Calculations on orthorhombic Ga2Al2As3Sb in Cmm2, #35 (under uniaxial strain of +3% in the [010] direction) with MACE-MPA-0 (machine-learned potential) (remark: without LO-TO splitting) yield a highest zone-center phonon of 317 cm-1.